crystal  space group  method  result
rhombohedral Fe₁₅Mn₂La₂  R-3m  r2SCAN  minimum Fe–Fe interatomic distance 2.48 angstrom; minimum Mn–Mn interatomic distance 2.54 angstrom; nearest-neighbour La–Mn distance 3.06 angstrom
trigonal Pt₂PaAcGe₂  P-3m1  r2SCAN  nearest-neighbour Pt–Ge distance 2.54 angstrom; nearest-neighbour Pa–Ge distance 3.06 angstrom; nearest-neighbour Ac–Pt distance 3.37 angstrom
hexagonal In₃Ir₂Ti₃  P-62m  r2SCAN  nearest-neighbour Ti–Ir distance 2.67 angstrom; nearest-neighbour Ir–In distance 2.87 angstrom
Mg2RhGe2  C2/m  r2SCAN  nearest-neighbour Rh–Ge distance 2.41 angstrom; nearest-neighbour Mg–Ge distance 2.79 angstrom; nearest-neighbour Mg–Rh distance 2.82 angstrom
orthorhombic Ga₁₁Fe₄Mn₉  Cmmm  r2SCAN  nearest-neighbour Fe–Ga distance 2.55 angstrom; nearest-neighbour Mn–Fe distance 2.61 angstrom; nearest-neighbour Mn–Ga distance 2.64 angstrom; minimum Mn–Mn interatomic distance 2.72 angstrom
orthorhombic Au₄Ba₃Ge₄  Immm  r2SCAN  minimum Ge–Ge interatomic distance 2.51 angstrom; nearest-neighbour Au–Ge distance 2.62 angstrom; nearest-neighbour Ba–Au distance 3.45 angstrom
triclinic V₄CrMnO₁₂  P1  r2SCAN+U  nearest-neighbour V–O distance 1.64 angstrom; nearest-neighbour Cr–O distance 1.97 angstrom; nearest-neighbour Mn–O distance 2.03 angstrom
Sc6Al2CN  Fm-3m  r2SCAN  nearest-neighbour Sc–N distance 2.22 angstrom; nearest-neighbour Sc–C distance 2.23 angstrom; nearest-neighbour Sc–Al distance 3.15 angstrom
monoclinic Bi₂Te₂S  P2₁/m  r2SCAN+rVV10  nearest-neighbour Bi–S distance 2.71 angstrom; nearest-neighbour Bi–Te distance 3.03 angstrom
tetragonal SnAlPd₆  P4/mmm  r2SCAN  nearest-neighbour Pd–Al distance 2.73 angstrom; minimum Pd–Pd interatomic distance 2.73 angstrom; nearest-neighbour Pd–Sn distance 2.79 angstrom
rhombohedral LaH₂Br  R-3m  r2SCAN+rVV10  nearest-neighbour La–H distance 2.34 angstrom; nearest-neighbour H–Br distance 3.04 angstrom
hexagonal Er  P6₃/mmc  r2SCAN  minimum Er–Er interatomic distance 3.51 angstrom
monoclinic Bi₃CmS₆  P2₁/m  r2SCAN+rVV10  nearest-neighbour Bi–S distance 2.64 angstrom; d_NN(Cm–S) 2.85 angstrom
trigonal CeRb₂As₂O₆  P-3m1  r2SCAN  nearest-neighbour As–O distance 1.77 angstrom; nearest-neighbour Ce–O distance 2.25 angstrom; nearest-neighbour Rb–O distance 3.02 angstrom
orthorhombic Al₂Au₂Mg  Pmmn  r2SCAN  nearest-neighbour Au–Al distance 2.57 angstrom; nearest-neighbour Mg–Au distance 2.69 angstrom
monoclinic SrRb₃Cs₂Br₆  C2/m  r2SCAN+rVV10  nearest-neighbour Sr–Br distance 3.11 angstrom; nearest-neighbour Rb–Br distance 3.46 angstrom; nearest-neighbour Cs–Br distance 3.61 angstrom